| compound | space group | system | theory | remark | result |
|---|---|---|---|---|---|
| zinc blende GaP | F-43m | N atom occupying a P lattice site neighboring an interstitial H atom, charge 0, C3v symmetry, local vibrational mode: the 2nd highest of 4, a bend or wag of H across its bond to N, 2-fold degenerate | r2SCAN meta-GGA | - | KE(defect H)/KE(mode) 0.95; KE(defect N)/KE(mode) 0.05 |
| a shorted capacitor of polar (Pca21) Hf0.5Zr0.5O2 (111) between Ru(0001) electrodes | - | 6 cation planes thick, ordered alloy, hcp Ru strained to fit the film, abrupt single-domain model, polarization counted from cubic fluorite, with Sr in place of all the outermost cations and 1 O removed for each outermost cation at its top interface, polarized toward the top interface | RPBE on r2SCAN+rVV10 geometries | not checked against measurements; rough, as the potential in the film isn't linear | Φ_n(top interface) − Φ_n(stoichiometric top interface) 0.70 eV |
| antipolar orthorhombic (Pbca) HfO₂ co-doped with 6.25 cat.% Y and 6.25 cat.% Nb | - | epitaxially strained to the (001) plane of the polar phase at +2% biaxial strain, in its own lowest-energy orientation, single Hf₂₈Y₂Nb₂O₆₄ SQS | GGA-PBEsol | not checked against measurements | calculated E_gap (counting any defect levels) 3.06 eV |
| bond scission in H₂O* yielding OH* + H* on Si-terminated HfSi(210) (axes chosen so that b < c < a) | - | - | r2SCAN+rVV10//rev-vdW-DF2 | the same calculation in rev-vdW-DF2 missed its lab check | E_a from the adsorbed reactant 0.63 eV; apparent activation energy relative to the gas-phase reactant -0.47 eV |